First-principles data

Compound	Case	Theory	Remark	O 1s XPS binding energy shift (initial-state approximation) referenced to the mean of all O sites in the defect-free film [eV]	Initial-state ΔBE(O 1s) vs. the same atom without the defect [eV]
amorphous InGaZnO4 (a-InGaZnO4)	O atom (bonded to 2 Ga; to 2 Ga and 1 Zn without the defect; 1.84 Å from the defect) at interstitial H (charge +1; as a hydroxyl; nearest metals In at 2.5 Å, In at 2.7 Å, Ga at 2.7 Å, Ga at 2.9 Å and In at 3.1 Å)	r2SCAN meta-GGA	not checked against measurements; a learned potential made the glass; without the cell's charged background, about 0.2 eV higher per unit of positive charge; with the core hole its sign may differ	-0.18	-0.21